Relaxed structures from a DFT study of these cases:
- the reaction C4H9S* → C4H9* + S* at a full inhibitor layer of butanethiol (bound by BuSH → C4H9S* + ½ H2; 5.7 per nm²) on bare Ir(111)
- the reaction C4H9S* → C4H8 + SH* at a full inhibitor layer of butanethiol (bound by BuSH → C4H9S* + ½ H2; 5.7 per nm²) on bare Ir(111)

They can include metastable forms and reference structures, such as a clean host or a free molecule. Learned potentials proposed many of the starting structures, and made any amorphous part.

A slab (C36H81Ir100S9), relaxed in r2SCAN+rVV10 with the first 50 atoms held:
226
Lattice="13.5546 0 0 -6.7773 11.7386 0 0 0 30" pbc="T T F"
Ir 0 1.565 6
Ir 2.711 1.565 6
Ir 5.422 1.565 6
Ir 8.133 1.565 6
Ir 10.844 1.565 6
Ir -1.355 3.913 6
Ir 1.356 3.913 6
Ir 4.066 3.913 6
Ir 6.777 3.913 6
Ir 9.488 3.913 6
Ir -2.711 6.261 6
Ir 0 6.261 6
Ir 2.711 6.261 6
Ir 5.422 6.261 6
Ir 8.133 6.261 6
Ir -4.066 8.608 6
Ir -1.355 8.608 6
Ir 1.356 8.608 6
Ir 4.066 8.608 6
Ir 6.777 8.608 6
Ir -5.422 10.956 6
Ir -2.711 10.956 6
Ir 0 10.956 6
Ir 2.711 10.956 6
Ir 5.422 10.956 6
Ir 1.355 0.783 8.213
Ir 4.066 0.783 8.213
Ir 6.777 0.783 8.213
Ir 9.488 0.783 8.213
Ir 12.199 0.783 8.213
Ir 0 3.13 8.213
Ir 2.711 3.13 8.213
Ir 5.422 3.13 8.213
Ir 8.133 3.13 8.213
Ir 10.844 3.13 8.213
Ir -1.356 5.478 8.213
Ir 1.355 5.478 8.213
Ir 4.066 5.478 8.213
Ir 6.777 5.478 8.213
Ir 9.488 5.478 8.213
Ir -2.711 7.826 8.213
Ir 0 7.826 8.213
Ir 2.711 7.826 8.213
Ir 5.422 7.826 8.213
Ir 8.133 7.826 8.213
Ir -4.066 10.174 8.213
Ir -1.355 10.174 8.213
Ir 1.355 10.174 8.213
Ir 4.066 10.174 8.213
Ir 6.777 10.174 8.213
Ir 2.72 0.015 10.425
Ir 5.405 0.014 10.431
Ir 10.859 0.003 10.427
Ir -1.35 2.34 10.396
Ir 1.335 2.348 10.433
Ir 4.06 2.344 10.399
Ir 6.782 2.342 10.411
Ir 9.489 2.338 10.385
Ir -2.709 4.69 10.368
Ir -0.003 4.698 10.425
Ir 2.718 4.714 10.401
Ir 5.431 4.687 10.385
Ir 8.128 4.686 10.431
Ir -1.348 7.044 10.382
Ir 1.362 7.044 10.384
Ir 6.788 7.038 10.371
Ir 9.488 7.038 10.368
Ir 4.07 7.052 10.381
Ir -5.406 9.394 10.393
Ir -2.715 9.385 10.442
Ir -0.002 9.387 10.372
Ir 2.728 9.402 10.408
Ir 5.424 9.402 10.418
Ir -6.753 11.73 10.429
Ir 1.356 11.734 10.383
Ir 4.081 3.965 12.526
Ir -2.712 6.239 12.509
Ir 5.457 6.249 12.538
Ir 6.753 8.605 12.515
Ir 1.353 8.651 12.509
Ir -0.04 10.927 12.521
Ir 8.126 1.497 12.599
Ir 2.684 1.618 12.638
Ir 10.823 1.571 12.568
Ir 6.784 3.918 12.646
Ir 9.486 3.917 12.572
Ir -1.328 3.961 12.605
Ir 1.341 3.96 12.59
Ir 8.119 6.24 12.632
Ir 0.002 6.264 12.64
Ir 2.732 6.288 12.636
Ir -4.078 8.526 12.611
Ir -1.356 8.586 12.645
Ir 4.087 8.612 12.65
Ir -5.355 10.939 12.638
Ir -0.019 1.535 12.66
Ir 5.415 1.576 12.679
Ir 2.679 10.93 12.665
Ir 5.451 10.926 12.652
Ir -2.688 10.977 12.657
S 10.785 3.206 14.345
S 2.318 3.149 14.47
S 3.722 7.265 14.502
S -0.406 7.573 14.511
S 13.104 0.135 14.577
S 8.788 0.347 14.552
S 6.288 2.719 14.568
S 8.809 7.295 14.555
S -3.924 10.612 14.568
H -2.409 6.352 15.125
H 7.148 8.993 15.053
H 6.469 0.107 15.171
H 2.136 8.924 15.214
H 0.541 10.303 15.335
H 0.097 3.567 15.354
H 4.839 4.481 15.474
H 6.588 7.359 15.471
C 7.434 8.049 15.532
C 0.613 11.376 15.524
H 2.213 0.955 15.575
H 9.188 4.53 15.585
H 3.96 0.688 15.691
C -1.502 6.645 15.66
C 2.64 8.109 15.736
H 4.268 11.392 15.69
C 2.977 0.227 15.816
H 11.409 1.369 15.823
C 1 3.155 15.806
C 5.24 3.537 15.849
C 9.726 3.615 15.843
C 11.838 0.371 15.901
H 9.014 2.785 15.867
H -0.934 5.739 15.892
H 4.402 2.863 16.039
H 1.891 7.377 16.046
H 0.799 2.123 16.1
H 1.71 5.01 16.628
H -2.311 8.384 16.624
H 4.256 9.267 16.562
H 6.837 4.491 16.931
C -1.808 7.451 16.908
C 3.462 8.596 16.914
H -4.683 8.783 16.935
C 1.524 3.981 16.966
C 7.905 8.274 16.96
C 0.854 11.691 16.993
H 8.023 0.973 17.086
H 11.318 2.966 17.148
C 6.09 3.708 17.101
C 10.542 3.739 17.113
H -2.485 4.695 17.111
H 4.795 6.931 17.144
H -4.997 10.893 17.22
C -4.019 11.382 17.198
C 12.47 0.123 17.259
H 6.655 2.786 17.288
H 2.497 3.589 17.283
H 8.697 6.311 17.282
H 0.039 8.503 17.283
H 6.177 10.878 17.267
H 5.633 0.567 17.422
H -0.287 0.853 17.444
H -3.276 10.601 17.402
H 1.629 11.031 17.399
H -2.535 6.883 17.504
H 7.208 8.964 17.451
H 2.801 9.198 17.552
H -0.875 10.592 17.65
C 4.06 7.472 17.748
H 0.039 6.839 17.822
C 8.027 7.011 17.795
C -0.581 7.742 17.77
C -0.424 11.577 17.811
H -0.353 4.501 17.894
H 7.05 6.52 17.851
H 3.268 6.749 17.982
H 2.044 1.45 18.121
C 0.576 3.988 18.164
H 4.657 4.93 18.152
C 2.802 0.683 18.312
H 10.889 1.129 18.322
H 3.768 1.199 18.3
C 5.248 4.028 18.333
H 8.869 4.371 18.318
H 3.939 11.13 18.265
C 11.451 0.192 18.394
H 9.2 2.657 18.405
H 0.287 2.958 18.405
C 9.682 3.641 18.371
H 4.522 3.219 18.479
H 5.488 8.694 18.825
C 4.699 7.968 19.036
H -4.044 7.823 19.15
H 1.482 5.676 19.188
C 8.547 7.307 19.195
C -0.949 8.182 19.18
H -1.597 9.063 19.166
C 6.591 0.077 19.294
C 1.196 4.641 19.392
H 7.051 1.055 19.458
H 6.776 5.027 19.512
C 10.5 3.869 19.635
C 6.076 4.194 19.601
H -2.594 4.862 19.624
H 5.145 7.151 19.608
C 2.565 0.054 19.678
H 11.306 3.135 19.72
H 2.099 4.107 19.701
H -1.489 7.389 19.705
H 7.854 7.955 19.739
H 3.962 8.463 19.675
H 0.49 11.062 19.708
H -5.188 11.301 19.714
C 12.101 0.085 19.766
H 6.662 3.295 19.808
H 8.686 6.398 19.785
H -0.065 8.431 19.771
H 5.663 0.044 19.868
H 12.821 0.894 19.923
H 5.864 10.88 19.872
H -3.456 11.032 19.894
H 0.502 4.649 20.235
H 2.597 0.795 20.479
H 9.883 3.797 20.533
H 5.44 4.385 20.468
H 11.361 0.137 20.568

A slab (C32H73Ir100S9), relaxed in r2SCAN+rVV10 with the first 50 atoms held:
214
Lattice="13.5546 0 0 -6.7773 11.7386 0 0 0 30" pbc="T T F"
Ir 0 1.565 6
Ir 2.711 1.565 6
Ir 5.422 1.565 6
Ir 8.133 1.565 6
Ir 10.844 1.565 6
Ir -1.355 3.913 6
Ir 1.356 3.913 6
Ir 4.066 3.913 6
Ir 6.777 3.913 6
Ir 9.488 3.913 6
Ir -2.711 6.261 6
Ir 0 6.261 6
Ir 2.711 6.261 6
Ir 5.422 6.261 6
Ir 8.133 6.261 6
Ir -4.066 8.608 6
Ir -1.355 8.608 6
Ir 1.356 8.608 6
Ir 4.066 8.608 6
Ir 6.777 8.608 6
Ir -5.422 10.956 6
Ir -2.711 10.956 6
Ir 0 10.956 6
Ir 2.711 10.956 6
Ir 5.422 10.956 6
Ir 1.355 0.783 8.213
Ir 4.066 0.783 8.213
Ir 6.777 0.783 8.213
Ir 9.488 0.783 8.213
Ir 12.199 0.783 8.213
Ir 0 3.13 8.213
Ir 2.711 3.13 8.213
Ir 5.422 3.13 8.213
Ir 8.133 3.13 8.213
Ir 10.844 3.13 8.213
Ir -1.356 5.478 8.213
Ir 1.355 5.478 8.213
Ir 4.066 5.478 8.213
Ir 6.777 5.478 8.213
Ir 9.488 5.478 8.213
Ir -2.711 7.826 8.213
Ir 0 7.826 8.213
Ir 2.711 7.826 8.213
Ir 5.422 7.826 8.213
Ir 8.133 7.826 8.213
Ir -4.066 10.174 8.213
Ir -1.355 10.174 8.213
Ir 1.355 10.174 8.213
Ir 4.066 10.174 8.213
Ir 6.777 10.174 8.213
Ir 2.727 0.011 10.426
Ir 8.134 0 10.386
Ir -1.351 2.339 10.4
Ir 1.338 2.34 10.432
Ir 4.066 2.339 10.397
Ir 6.772 2.344 10.371
Ir 9.496 2.344 10.373
Ir -2.705 4.691 10.364
Ir 0.003 4.694 10.42
Ir 2.717 4.706 10.394
Ir 5.435 4.687 10.381
Ir 8.129 4.69 10.425
Ir -4.063 7.04 10.368
Ir -1.344 7.044 10.385
Ir 1.369 7.045 10.388
Ir 4.074 7.05 10.379
Ir 6.787 7.039 10.373
Ir -5.406 9.397 10.396
Ir -2.71 9.383 10.438
Ir 0.002 9.398 10.393
Ir 2.725 9.396 10.399
Ir 5.419 9.4 10.423
Ir -6.76 11.728 10.427
Ir -1.356 11.736 10.458
Ir 4.069 11.735 10.455
Ir 8.135 1.579 12.516
Ir 4.086 3.957 12.516
Ir -2.7 6.239 12.51
Ir 5.461 6.249 12.538
Ir 1.368 8.614 12.495
Ir 6.755 8.612 12.517
Ir 2.683 1.611 12.633
Ir 10.789 1.579 12.617
Ir -1.324 3.946 12.57
Ir 1.334 3.949 12.605
Ir 6.774 3.922 12.643
Ir 9.49 3.934 12.576
Ir -0.001 6.249 12.646
Ir 8.124 6.243 12.626
Ir 2.738 6.272 12.631
Ir -4.077 8.526 12.618
Ir -1.356 8.585 12.635
Ir -5.352 10.946 12.636
Ir -2.691 10.956 12.636
Ir 0.004 10.974 12.628
Ir -0.025 1.53 12.661
Ir 5.415 1.578 12.655
Ir 4.089 8.604 12.673
Ir 5.43 10.931 12.65
Ir 2.698 10.96 12.67
S 10.639 3.132 14.381
S 6.367 2.611 14.517
S 2.328 3.086 14.459
S 3.797 7.177 14.482
S -0.39 7.582 14.487
S 13.073 0.143 14.574
S 8.812 7.285 14.554
S -3.879 10.6 14.577
S 1.31 11.157 14.57
H 7.143 8.986 15.022
H 1.203 9.918 15.126
H -2.366 6.378 15.202
H 1.941 8.422 15.3
H 0.079 3.033 15.386
H 4.88 4.314 15.43
H 3.066 1.112 15.492
H 6.593 7.356 15.47
C 7.435 8.052 15.519
H 10.861 0.042 15.556
H 8.664 3.683 15.637
C -1.497 6.787 15.722
C 3.37 0.126 15.833
H 4.465 0.101 15.847
C 1.07 2.893 15.821
C 5.309 3.389 15.821
C 2.662 7.783 15.798
C 11.797 0.523 15.851
H 11.65 1.6 15.853
C 9.546 3.102 15.903
H 4.499 2.682 16.007
H 9.256 2.059 16.061
H -0.911 5.955 16.13
H 1.155 1.875 16.208
H 2.126 6.901 16.161
H -2.344 8.666 16.29
H 1.296 4.933 16.43
H 4.089 9.23 16.5
H 10.592 4.728 16.827
C -1.877 7.803 16.785
C 1.415 3.935 16.87
H 6.863 4.404 16.905
C 7.896 8.309 16.944
C 3.4 8.485 16.92
H -4.7 8.831 16.915
H 0.103 8.616 16.98
C 6.129 3.61 17.08
C 10.316 3.694 17.065
H 2.475 3.848 17.136
H -5.094 11.415 17.085
C 12.299 0.068 17.212
H 11.261 3.153 17.193
H 4.912 7.001 17.24
H 5.853 10.762 17.168
C -4.005 11.5 17.179
H 6.7 2.702 17.314
H 8.719 6.363 17.315
H -2.646 7.36 17.43
H 7.189 9.002 17.417
H -0.37 0.657 17.48
H 2.661 9.042 17.513
H -3.648 10.513 17.489
C -0.696 8.257 17.638
H 7.055 6.546 17.834
C 8.023 7.058 17.799
C 4.139 7.511 17.826
H -0.469 4.082 17.905
H 2.761 1.761 17.971
H 4.676 4.877 18.034
C 0.57 3.826 18.136
H 3.433 6.733 18.142
H -1.407 10.246 18.11
H 10.748 1.202 18.173
H -0.288 7.388 18.168
H 3.682 11.217 18.163
C 11.24 0.234 18.3
C 3.12 0.77 18.267
H 4.211 0.853 18.346
C 5.242 3.972 18.27
H 8.668 4.308 18.305
H 4.501 3.179 18.408
C 9.55 3.669 18.385
H 0.56 2.784 18.48
H 9.172 2.658 18.575
C -1.059 9.351 18.631
H 5.481 8.928 18.766
H 1.136 5.767 18.919
C 4.754 8.165 19.052
C 1.093 4.725 19.248
C 8.494 7.376 19.212
H -4.082 7.863 19.195
H -0.201 9.636 19.244
H -1.857 9.027 19.305
H -2.734 5.129 19.364
C 10.422 4.126 19.546
H 2.106 4.431 19.538
H 6.725 4.994 19.488
H 1.439 0.307 19.553
C 2.528 0.387 19.616
C 6.015 4.168 19.567
C 11.823 0.151 19.704
H 11.273 3.453 19.683
H 5.268 7.435 19.681
H 7.799 8.059 19.708
H 3.988 8.654 19.66
H 6.583 3.27 19.824
H 8.581 6.479 19.828
H 12.533 0.964 19.875
H 5.58 10.949 19.86
H -3.869 11.156 19.948
H 0.461 4.682 20.137
H 2.766 1.124 20.387
H 5.343 4.388 20.399
H 11.045 0.223 20.468
H 9.863 4.154 20.484
